Compound  Space group  Case  Theory  Remark  CBM effective mass [m_0]
Al₅P₂As₂Sb  Imm2, #44  -  DFT-r2SCAN  -  0.36
germylrubidium (RbGeH₃)  P2₁/m, #11  -  N12  doubtful  0.38
PbZn3TeS3  Pm  -  r2SCAN+SOC  -  0.41
Li₂NaP  R3m, #160  -  DFT-HSE06  -  0.22
Al₂SbAs  P4̄m2, #115  SL with (m, n) = (1, 1)  DFT-PBEsol  -  0.13
Rb₂TeF₄Br₂  I4/mmm, #139  -  MS2  doubtful  0.63
Sr4BaO5  I4/mmm  -  optB88-vdW  doubtful  0.51
Na₂AsF₅  I4mm, #107  -  DFT-r2SCAN  -  1.03
Cd₆S₅Se  P31m, #157  -  DFT-r2SCAN  -  0.15
SnBa₄SiO₈  Pm, #6  -  r2SCAN+D3(BJ)-ATM  -  0.58
Sn₂CdI₃Br₃  Cm, #8  -  r2SCAN+rVV10  -  0.45
Cu₂ScYO₄  P3̄m1, #164  -  r2SCAN+D3(BJ)  -  0.92